First-principles data

HSE06 hybrid DFT predicts that TaNiB in #63 has an electronic DOS in a window of about ±0.2 eV centered on the Fermi energy of 0.235 states/eV per atom.
LAK predicts that Ta₂Ru₄NiPt in #123 has an electronic DOS in a window of about ±0.2 eV centered on the Fermi energy of 0.752 states/eV per atom.